Simulation summary

| formula | case | theory | Nb partial atomic charge (Hirshfeld) [e] | Hirshfeld charge on the isopropyl group [e] | least positive Hirshfeld charge at a single Cl center [e] | highest q_Hirshfeld among the Cl atoms [e] | Hirshfeld spin density on Nb | Hirshfeld spin population of the isopropyl group |
|---|---|---|---|---|---|---|---|---|
| gaseous Nb(iPr)Cl4⁻ | doublet, anion of: tetrachloro(isopropyl)niobium | ωB97X-D3(BJ) | 0.58 | -0.27 | -0.37 | -0.30 | 0.82 | 0.02 |